According to GGA-PBEsol, Co3Fe2Pt (P-3m1) (-2.4% uniaxial strain along [0001]) has a volume per atom of 11.4 Å³/atom.
At the GGA-PBEsol level, Sc8Se9Te3 (C2) (+1.5% biaxial strain in the (010) plane) shows a volume per atom of 24.9 Å³/atom.
At the GGA-PBEsol level, Ge4SeTe3 (Cm) (-1.2% biaxial strain in the (001) plane) shows a volume per atom of 24.6 Å³/atom.
According to r²SCAN, Ti4N3 (R-3m) has a volume per atom of 10.7 Å³/atom.